DFT results

| Formula | Space group | Functional | Remark | Energy of mixing from PbCO3 and SrCO3 in the R32 structure [meV/atom] |
|---|---|---|---|---|
| SrPb2C3O9 | C2 | AM05 | doubtful: it includes the strain energy of another functional's geometry | -4.385 |